* MnSrAs2 [Pnma, orthorhombic]: r²SCAN mean atomic volume 23.4 A^3/atom
* ThSr2As2Te [P-3m1, trigonal]: r²SCAN+rVV10 computed band gap 0.96 eV
* Ti6GeTe2 [P-62m]: GGA-PBEsol density ρ 6.51 g/cm^3, density of states at the Fermi level 1.38 per eV per atom
* Pt2CoNb [I4/mmm, tetragonal]: r²SCAN+rVV10 mean atomic volume 14.6 A^3/atom
* Rb2NiMnBr6 [I4/m]: r²SCAN+U+rVV10 formation energy per atom -1.37 eV/atom
* YSeCl7 [R3, rhombohedral]: HSE computed band gap 3.06 eV
* NiFe5O8 [Cm]: r²SCAN+U net spin moment 1.00 μB per atom
* RhTe3 [Pnnm]: r²SCAN+rVV10 net spin moment 0.00 μB per atom
* rhombohedral NiLaO3: r²SCAN maximum local magnetic moment 1.33 Bohr magnetons, spontaneous magnetization 0.00 T, energetic preference for ferromagnetism over the lowest-lying alternative ordering -5 meV per magnetic atom
* α-MoCl3 [C2/m]: HSE06+D3 maximum local magnetic moment 1.95 Bohr magnetons, spontaneous magnetization 0.00 T, energetic preference for ferromagnetism over the lowest-lying alternative ordering -246 meV per magnetic atom
* K2UO4 (potassium uranate) [I4/mmm, tetragonal]: HSE computed direct gap E_g^dir 4.09 eV
* CdLuRbF6 [P-3, trigonal]: r²SCAN computed band gap 5.10 eV
* Fe3NaH6 [C2/m, monoclinic]: r²SCAN formation energy per atom -0.01 eV/atom
* HgCuRb2Br6 [P1, triclinic]: r²SCAN+rVV10 net spin moment 0.00 μB per atom
* GdTe2O5Cl [P4/mmm, tetragonal]: r²SCAN+rVV10 formation energy per atom -1.85 eV/atom
* CsFeSeF [Ima2]: r²SCAN net spin moment 0.00 μB per atom
* GdRbO2 [Fd-3m, cubic]: GGA-PBE net spin moment 0.00 μB per atom
* SnGeS2 [R3m, rhombohedral]: optB86b-vdW mean atomic volume 22.3 A^3/atom
* ThNI [Pmmn]: HSE computed direct gap E_g^dir 3.80 eV
* distorted perovskite strontium hafnium sulfide, gap: HSE06, wavelength: 450, thickness: 500: r²SCAN with independent particles and HSE06's gap, at long wavelengths long-wavelength refractive index (IPA) 2.65, IPA birefringence Δn(0) in the static limit 0.041
* MnMo2O7 [R-3]: PBE+U (remark: the magnetic order is undecided) net spin moment 0.00 μB per atom
* Li2GeBr4 [P4/mmm]: r²SCAN+rVV10 computed band gap 0.21 eV
* LaPtSn [I41md]: r²SCAN density ρ 9.60 g/cm^3, cohesion energy 5.38 eV/atom, density of states at the Fermi level 0.638 per eV per atom
* LiSbO3 (lithium antimonate) [C2/m, monoclinic]: r²SCAN, from the elastic constants polycrystalline P-wave velocity V_P 5.42 km/s, polycrystalline transverse sound velocity 2.95 km/s, θ_D from the elastic constants C_ij 408 K